According to BLYP, cubic K2SnCl6 (space group Fm-3m, No. 225) has a mean electron mass of 0.56 electron masses.

According to PBEsol, tetragonal Hg2 Pb3 S3 Te2 (space group I-4m2, No. 119) (remark: doubtful) has a mean electron mass of 0.45 electron masses.

At the BEEF-vdW level, monoclinic Ag1 Cu1 O3 Sb1 (space group Pc, No. 7) shows a mean electron mass of 1.97 electron masses.

At the WC level, hexagonal F3 Y1 (space group P6_3/mmc, No. 194) shows a mean electron mass of 2.28 electron masses.